titanium disilicide (TiSi2) [Cmcm], isolated [001] wire in vacuum, 0.78 nm in diameter,, 12 atoms/cell, cell formula Ti4Si8 / r²SCAN (remark: magnetic here, unlike the bulk, perhaps spuriously) / density of states at the Fermi level: 0.523 states/(eV atom)
Mn2 adsorbed on single-layer 1T-HfS2, lowest-energy structure found, unreacted with the surface / HSE06+D3(BJ)//r2SCAN+rVV10 (remark: the same calculation in r2SCAN+rVV10 missed its lab check; the program warned about an electronic state) / E_b/n relative to isolated adatoms (positive = attractive): -0.17 eV / energy cost of splitting off one atom as an isolated adatom: -0.34 eV / per-atom atomisation energy of the adsorbed cluster into gas-phase atoms, leaving the clean slab: 1.78 eV
anatase titanium dioxide, substitutional Mn impurity at the Ti site, charge -1, spin 2, about D2d symmetry, nucleus: Ti with 6 O at 1.92 to 2.02 Å, 3.02 Å from the atom with the most spin, mean of 4 alike / r2SCAN on HSE06 geometries (remark: not checked against measurements) / C_Q(⁴⁷Ti): -2.95 MHz
amorphous Al2O3 with 7.2 F/nm², ligand transfer F* + HI → I* + HF, which hands I to a top Al atom (originally bonded to 2 O and 2 F), 1.11 nm² surface cell / r2SCAN+rVV10 (remark: not checked against measurements; one patch of a glass that a learned potential made; the surface is metastable, as it has a lower form) / binding energy of the reactant on the surface before reaction (negative if bound): -0.58 eV / ΔE_rxn (separated reactants → separated products): 0.37 eV / reaction energy with products still adsorbed, relative to the separated reactants: 0.09 eV / energy to desorb the gaseous product: 0.28 eV